[BEEF-vdW] CaCuAsN in P4/nmm: theoretical energy gap = 0.00 eV
[DD-r2SCANH] BaZn2O3 in Immm: theoretical energy gap = 4.07 eV
[mBJ] monoclinic ordered Mg2Ta0.5Nb0.5N3 in Cm, #8, under 7.5 GPa: theoretical energy gap = 2.43 eV
[TASK] tetragonal Rh2WMg in P4/mmm, #123, +1.5% biaxial strain parallel to (100): theoretical energy gap = 0.00 eV
[WC] monoclinic ordered Rb0.5Na0.5AgSeTe2 in C2, #5: theoretical energy gap = 0.00 eV
[HSE06] rhombohedral AcCsSeTe in R3m, #160: theoretical energy gap = 2.69 eV
[LDA] RbCdGaBr6 in P312, on the lattice of RbCdInBr6: theoretical energy gap = 2.11 eV
[LDA] monoclinic AlGa2Te3 in C2/m, #12, +2.4% [010] uniaxial strain, lateral dimensions fixed: theoretical energy gap = 0.99 eV